Experiment gives NiSi2 on Si a Schottky barrier for electrons of 0.66 eV (n-type Si) and a Schottky barrier for holes of 0.47 eV (single crystal, film, (111) face, p-type, type A epitaxial NiSi2, flat-band value, I-V). We ran r2SCAN+rVV10 with HSE06 band edges on fluorite-type NiSi2(111) on top of cubic Si(111) (remark: this method failed a lab check: a barrier's change between two metals on one substrate) and found that its electron barrier is 0.583 eV and its hole barrier is 0.533 eV.
When fcc Al(111) on top of trigonal BaMg2P2(10-11), fit 2 is calculated with r2SCAN+rVV10 with HSE06 band edges (remark: this method failed a lab check: a barrier's change between two metals on one substrate), the electron barrier is 0.534 eV and the hole barrier is 1.22 eV.
We ran r2SCAN+rVV10 with HSE06 band edges on tetragonal Ta5Ge3(110) on top of rhombohedral GaF3(01-12) (remark: this method failed a lab check: a barrier's change between two metals on one substrate) and found that its electron barrier is 0.525 eV and its hole barrier is 7.24 eV.
When Cmcm TiSi2(010) on I-4 BAsO4(100), fit 2 is calculated with r2SCAN+rVV10 with HSE06 band edges (remark: this method failed a lab check: a barrier's change between two metals on one substrate), the electron barrier is 2.21 eV and the hole barrier is 4.54 eV.
We ran r2SCAN+rVV10 with HSE06 band edges on Im-3m K(111) on P63mc ZnS(10-10) [4H polytype], fit 3 (remark: this method failed a lab check: a barrier's change between two metals on one substrate) and found that its electron barrier is 1.33 eV and its hole barrier is 2.11 eV.
When Ni on TiO2 (rutile) is measured, the Schottky barrier for electrons is 1.1 eV (film, 298 K, effective barrier, thermally grown oxide on Ti, current-voltage). We ran r2SCAN+rVV10 with HSE06 band edges on Ni(001) deposited on TiO2(110) (brookite type) and found that its electron barrier is 0.447 eV.
We ran r2SCAN+rVV10 with HSE06 band edges on fcc Pt(111) on top of InSe(0001) (P-6m2) (remark: this method failed a lab check: a barrier's change between two metals on one substrate) and found that its electron barrier is 0.145 eV and its hole barrier is 0.956 eV.
We ran r2SCAN+rVV10 with HSE06 band edges on fcc Au(111) on top of cubic RbH(100) (remark: this method failed a lab check: a barrier's change between two metals on one substrate) and found that its electron barrier is 1.97 eV and its hole barrier is 1.93 eV.
When tetragonal Mn2Au(001) on top of cubic MgSe2(100) is calculated with r2SCAN+rVV10 with HSE06 band edges (remark: this method failed a lab check: a barrier's change between two metals on one substrate), the electron barrier is 1.94 eV and the hole barrier is 0.730 eV.
When Pt on top of ZnTe(110) is calculated with r2SCAN with HSE06 band edges (remark: this method failed a lab check: a barrier's change between two contacts on one III–V crystal; this method failed a lab check: a barrier's change between two nitrides or other such compounds on Si or Ge), the electron barrier is 1.33 eV and the hole barrier is 0.634 eV.
We ran r2SCAN with HSE06 band edges on Hf on BAs(001) (remark: this method failed a lab check: a barrier's change between two contacts on one III–V crystal; this method failed a lab check: a barrier's change between two nitrides or other such compounds on Si or Ge) and found that its electron barrier is 1.28 eV and its hole barrier is 0.481 eV.
When single-layer SnSe2 supported on Mo(110) is calculated with r2SCAN+rVV10 with HSE06 band edges (remark: the sheet didn't stay whole; this method failed a lab check: a barrier's change between two contacts, against spectra), the electron barrier is 0.494 eV and the hole barrier is 0.941 eV.
We ran r2SCAN+rVV10 with HSE06 band edges on Ru(0001) deposited on Ga2O3(0001) (corundum type) and found that its electron barrier is 1.53 eV.
When Cu(111) deposited on Pb-terminated tetragonal perovskite-structured PbTiO3(100) is calculated with r2SCAN+rVV10 with HSE06 band edges, the electron barrier is 1.22 eV.
We ran r2SCAN+rVV10 with HSE06 band edges on fcc Au(111) on top of orthorhombic LaInO3(110) (remark: this method failed a lab check: a barrier's change between two metals on one substrate) and found that its electron barrier is 2.20 eV and its hole barrier is 2.15 eV.
We ran r2SCAN+rVV10 with HSE06 band edges on tetragonal TaMoN(001) on top of hexagonal MnTe(11-20) (remark: this method failed a lab check: a barrier's change between two metals on one substrate) and found that its electron barrier is 0.340 eV and its hole barrier is 0.725 eV.
We ran r2SCAN+rVV10 with HSE06 band edges on hexagonal Ta3AlC2(0001) on top of tetragonal CuAlS2(101) (remark: this method failed a lab check: a barrier's change between two metals on one substrate) and found that its electron barrier is 1.36 eV and its hole barrier is 1.78 eV.
We ran r2SCAN+rVV10 with HSE06 band edges on fcc Pt(111) on top of monoclinic HfS3(001) (remark: this method failed a lab check: a barrier's change between two metals on one substrate) and found that its electron barrier is 0.422 eV and its hole barrier is 1.52 eV.
When orthorhombic FeAl6(111) on top of antiperovskite Na3OCl(100), fit 2 is calculated with r2SCAN+rVV10 with HSE06 band edges (remark: this method failed a lab check: a barrier's change between two metals on one substrate), the electron barrier is -0.0235 eV and the hole barrier is 3.68 eV.
We ran r2SCAN+rVV10 with HSE06 band edges on tetragonal HfH2(101) on top of orthorhombic Ag2O3(010) (remark: this method failed a lab check: a barrier's change between two metals on one substrate) and found that its electron barrier is 0.368 eV and its hole barrier is 1.33 eV.
When fcc Pd(110) on top of γ-AgI(110) is calculated with r2SCAN+rVV10 with HSE06 band edges (remark: this method failed a lab check: a barrier's change between two metals on one substrate), the electron barrier is 2.19 eV and the hole barrier is 0.0815 eV.
When hexagonal TaS2(0001) on top of hexagonal MoSe2(0001) is calculated with r2SCAN+rVV10 with HSE06 band edges (remark: this method failed a lab check: a barrier's change between two metals on one substrate), the electron barrier is 1.24 eV and the hole barrier is 0.163 eV.
We ran r2SCAN+rVV10 with HSE06 band edges on Fm-3m Ag(110) on Pm-3m BaSnO3(110), fit 2 (remark: this method failed a lab check: a barrier's change between two metals on one substrate) and found that its electron barrier is -0.309 eV and its hole barrier is 2.89 eV.
When an amorphous ErLaO3/GaN stack is calculated with r2SCAN with hybrid band edges (remark: a learned potential made the glass; this method failed a lab check: barrier for electrons; 4f levels left out), the electron barrier is 1.67 eV.
We ran r2SCAN+rVV10 with HSE06 band edges on monolayer MoSi2N4 on Cr(110) (remark: this method failed a lab check: a barrier's change between two contacts, against spectra) and found that its electron barrier is 0.0131 eV and its hole barrier is 2.36 eV.
We ran r2SCAN+rVV10 with HSE06 band edges on hexagonal NbSe2(0001) on top of monoclinic Cu2SnS3(010) (remark: this method failed a lab check: a barrier's change between two metals on one substrate) and found that its electron barrier is 0.0535 eV and its hole barrier is 0.549 eV.
We ran r2SCAN+rVV10 with HSE06 band edges on P63/mmc Sr(0001) on I4/mmm Cs2HgO2(001) (remark: this method failed a lab check: a barrier's change between two metals on one substrate) and found that its electron barrier is 0.0714 eV and its hole barrier is 3.34 eV.
We ran r2SCAN+rVV10 with HSE06 band edges on cubic YPt3(100) on top of cubic BaZrO3(100) (remark: this method failed a lab check: a barrier's change between two metals on one substrate) and found that its electron barrier is 1.17 eV and its hole barrier is 3.51 eV.
When cubic NiAl(110) on top of chalcopyrite AgAlTe2(110), fit 2 is calculated with r2SCAN+rVV10 with HSE06 band edges (remark: this method failed a lab check: a barrier's change between two metals on one substrate), the electron barrier is 0.912 eV and the hole barrier is 1.05 eV.
When A15 Nb3Au(100) on top of chalcopyrite MgGeP2(001) is calculated with r2SCAN+rVV10 with HSE06 band edges (remark: this method failed a lab check: a barrier's change between two metals on one substrate), the electron barrier is 0.673 eV and the hole barrier is 1.41 eV.
When orthorhombic Hf3AlN(001) on top of trigonal CaMg2Bi2(0001) is calculated with r2SCAN+rVV10 with HSE06 band edges (remark: this method failed a lab check: a barrier's change between two metals on one substrate), the electron barrier is 0.303 eV.
When Pmmn RuB2(110) on I-42d AgAlSe2(110) is calculated with r2SCAN+rVV10 with HSE06 band edges (remark: this method failed a lab check: a barrier's change between two metals on one substrate), the electron barrier is 0.549 eV and the hole barrier is 1.76 eV.